{"formula": "Mo(110)(2×1)-O at half-monolayer coverage, threefold-hollow sites", "case": "recoil ejection of Mo from the surface, surface-normal outward recoil, Mo with 10 Mo-Mo / 2 Mo-O bonds to the surface, 1.12 Å below the topmost atom, lateral cell 1.12 nm², 0 K", "xc": "DFT-r2SCAN", "average Mo–Mo bond distance to the substrate before the kick [Å]": 2.90, "mean length of its Mo–O bonds with the surface prior to the kick [Å]": 2.06, "Bader charge on the kicked Mo atom before the kick [e]": 0.55, "average QTAIM charge of the Mo atoms directly bonded to it before the impulse [e]": 0.27, "average QTAIM charge of the O atoms directly bonded to it before the impulse [e]": -0.99}